crystal & system & method & remark & result \\
\hline
sapphire (aluminum(III) oxide) & Ca–Ga complex (Ca_Al–Ga_Al), charge -1, atom: Ca with 6 O at 2.08 to 2.29 Å, part of the defect & PBEsol ΔSCF on r2SCAN geometries & such values missed their lab check, which had only other elements & Ca 2p core-level binding energy shift relative to substitutional Ca on the Al site in charge state -1 0.02 eV \\
hexagonal gallium mononitride & Ca–Sn complex (Ca_Ga–Sn_Ga), charge 0, atom: Ca with 4 N at 2.21 to 2.26 Å, part of the defect & PBEsol ΔSCF on r2SCAN geometries & such values missed their lab check, which had only other elements & Ca 2p core-level binding energy shift relative to substitutional Ca on the Ga site in charge state -1 0.40 eV \\
m-hafnium(IV) oxide & Ca–F complex (Ca_Hf–F_O), charge -1, on the O site with 3 Hf at 2.04 to 2.14 Å, atom: Ca with 6 O at 2.19 to 2.38 Å and 1 F at 2.24 Å, part of the defect & HSE06 ΔSCF on r2SCAN geometries & such values missed their lab check, which had only other elements & Ca 2p core-level binding energy shift relative to substitutional Ca on the Hf site in charge state -2 0.53 eV \\